Computed values

Nb2Se(100) on top of BaPd(010) by r2SCAN+rVV10 → ideal work of separation 1.12 J/m^2, shortest interatomic distance across the interface 2.65 Å, contact potential difference V_CPD 1.88 eV
Ti5Si4(101) on top of PtSn2(110) by r2SCAN+rVV10 → ideal work of separation 2.30 J/m^2, shortest interatomic distance across the interface 2.33 Å, contact potential difference V_CPD -0.112 eV
CaZrO3(100) on top of BP(110) by r2SCAN+rVV10 → ideal work of separation 1.82 J/m^2, shortest interatomic distance across the interface 1.46 Å, interfacial dipole shift -2.02 eV
Fm-3m CaSe(100) on F-43m LiZnP(110) by r2SCAN+rVV10 → ideal work of separation 0.393 J/m^2, shortest interatomic distance across the interface 2.63 Å, interfacial dipole shift -0.261 eV
Cu(111) on top of InS(010) by r2SCAN+rVV10 (remark: this method failed a lab check: work of separation) → ideal work of separation 1.71 J/m^2
Zn(0001)/MgO(001) by r2SCAN+rVV10 (remark: this method failed a lab check: a work of adhesion's change between two substrates) → ideal work of separation 0.580 J/m^2, adhesion energy Wad (capped at twice the metal's surface energy) 0.585 J/m^2, contact angle 89.3 °
BeTe(110) on top of AgGaSe2(101) by r2SCAN+rVV10 → ideal work of separation 0.605 J/m^2, shortest interatomic distance across the interface 2.20 Å, interfacial dipole shift -0.125 eV
Ti(10-11) on top of ScSe(100) by r2SCAN+rVV10 → ideal work of separation 2.30 J/m^2, shortest interatomic distance across the interface 2.59 Å, contact potential difference V_CPD 1.17 eV
NaInSe2(10-14) on top of Sb2Se3(101) by r2SCAN+rVV10 → ideal work of separation 0.295 J/m^2, shortest interatomic distance across the interface 3.01 Å, interfacial dipole shift 0.0165 eV
Fm-3m Ag(110) on C2/c LaNbO4(010) by r2SCAN+rVV10 (remark: this method failed a lab check: work of separation) → ideal work of separation 0.631 J/m^2
P63/mmc TaS2(0001) on Pnma LaYO3(110), fit 2 by r2SCAN+rVV10 (remark: this method failed a lab check: work of separation) → ideal work of separation 0.411 J/m^2
Pt(110) on top of cubic LaAlO3(110) by r2SCAN+rVV10 (remark: this method failed a lab check: work of separation) → ideal work of separation 1.85 J/m^2
In(110) on top of HoRh(100), lattice match 3 by r2SCAN+rVV10 → ideal work of separation 3.29 J/m^2, shortest interatomic distance across the interface 2.81 Å, contact potential difference V_CPD -0.0454 eV
Pnma IrSi(010) on Cmc21 Al4CO4(010) by r2SCAN+rVV10 (remark: this method failed a lab check: work of separation) → ideal work of separation 1.86 J/m^2
SrS(100) on top of LiAlGe(100) by r2SCAN+rVV10 → ideal work of separation 1.02 J/m^2, shortest interatomic distance across the interface 2.35 Å, interfacial dipole shift -2.36 eV
BaAg5(0001) on top of AlAsO4(0001) by r2SCAN+rVV10 (remark: this method failed a lab check: work of separation) → ideal work of separation 1.36 J/m^2
I41/amd Sn(110) on Im-3m V(100), fit 4 by r2SCAN+rVV10 → ideal work of separation 2.85 J/m^2, shortest interatomic distance across the interface 2.68 Å, contact potential difference V_CPD 0.688 eV
HfS2(0001) on top of CuGaS2(101) by r2SCAN+rVV10 → ideal work of separation 0.263 J/m^2, shortest interatomic distance across the interface 2.29 Å, interfacial dipole shift -0.0696 eV
P213 CoSi(110) on Pm-3m NiAl(110) by r2SCAN+rVV10 → ideal work of separation 2.83 J/m^2, shortest interatomic distance across the interface 2.14 Å, contact potential difference V_CPD 0.147 eV
Sr2PdO3(001) on top of zinc-blende BN(110) by r2SCAN+rVV10 → ideal work of separation 0.817 J/m^2, shortest interatomic distance across the interface 2.59 Å, interfacial dipole shift -1.69 eV
BaMg2As2(0001) on top of SiC(110) (F-43m) by r2SCAN+rVV10 → ideal work of separation 1.34 J/m^2, shortest interatomic distance across the interface 2.08 Å, interfacial dipole shift -2.54 eV
InGaP2(100) [zincblende (110)] on top of Ga2AsP(100) [zincblende (110)] by r2SCAN+rVV10 → ideal work of separation 2.00 J/m^2, shortest interatomic distance across the interface 2.34 Å, interfacial dipole shift 0.129 eV
MoSe2(0001) on top of CsAu(110), lattice match 2 by r2SCAN+rVV10 → ideal work of separation 0.387 J/m^2, shortest interatomic distance across the interface 3.41 Å, interfacial dipole shift 0.967 eV
AuSn4(010) on top of cubic TaN(100), lattice match 2 by r2SCAN+rVV10 → ideal work of separation 1.38 J/m^2, shortest interatomic distance across the interface 2.46 Å, contact potential difference V_CPD 1.13 eV